HSE06 hybrid DFT predicts that ScAl(BO3)2 (R-3, No. 148) has a calculated direct gap Eg^dir of 6.75 eV.